Computed values

intermetallic IrRh₃ [No. 139], (1 0 0) face, 7.6 Å slab | rev-vdW-DF2 (remark: doubtful: it includes the strain energy of another functional's geometry) | surface energy 3.0 J/m^2
thallium copper bismuth chloride TlCuBiCl₆ [No. 5], (1 0 0) face, 10.4 Å slab | PET-OMat-S (machine-learned potential) | surface energy 0.1 J/m^2
gadolinium copper oxide Gd₂CuO₄ [No. 139], (1 0 0) face, 5.8 Å slab | r²SCAN (remark: doubtful: it includes the strain energy of another functional's geometry) | surface energy 1.4 J/m^2
Ba2IrPdIn4 [Amm2], (110) surface, 9.8 Å film | PET-MAD-S 1.6 (machine-learned potential) | surface energy 0.9 J/m^2
ScIrCoGa [F-43m], (110) surface, 8.6 Å film | BEEF-vdW (remark: doubtful: it includes the strain energy of another functional's geometry) | surface energy 1.7 J/m^2
vanadium titanium oxide V₂TiO₅ [No. 63], (0 0 1) face, 4.9 Å slab | r²SCAN | surface energy 1.3 J/m^2
chromium rhodium nitride Cr₂RhN [No. 160], (112̄0) face, 6.7 Å slab | r²SCAN | surface energy 1.8 J/m^2
RuZn2Si [P63/mmc], (10-10) surface, 6.9 Å film | GGA-PBEsol | surface energy 2.0 J/m^2
intermetallic ScPdAu₄ [No. 12], (0 1 0) face, 17.3 Å slab | GGA-PBEsol | surface energy 1.4 J/m^2
Pb₅STe₄ [No. 12], (1 1 0) face, 8.5 Å slab | HSE06 | surface energy 0.3 J/m^2
mercury zinc sulfide Hg₂ZnS₃ [No. 36], (1 0 0) face, 12.1 Å slab | GGA-PBEsol | surface energy 0.2 J/m^2
cesium nickel telluride Cs₂Ni₃Te₄ [No. 69], (1 1 0) face, 8.5 Å slab | PET-OMat-S (machine-learned potential) | surface energy 0.5 J/m^2
HgZn₂SSe₂ [No. 119], (1 0 0) face, 4.0 Å slab | SevenNet-l3i5 (machine-learned potential) | surface energy 0.2 J/m^2
HfO2 [P42/nmc], (100) surface, 8.9 Å film | PET-OMat-S+D3(BJ) (machine-learned potential) (remark: doubtful: the cell's symmetry or starting geometry may have kept it from a lower structure) | surface energy 1.9 J/m^2
CaRh₂GeP [No. 107], (1 0 0) face, 10.1 Å slab | MS0 (remark: doubtful: it includes the strain energy of another functional's geometry) | surface energy 1.4 J/m^2
magnesium mercury zinc selenide MgHg₂Zn₂Se₅ [No. 119], (1 0 0) face, 8.3 Å slab | HISS (remark: doubtful: it includes the strain energy of another functional's geometry) | surface energy 0.3 J/m^2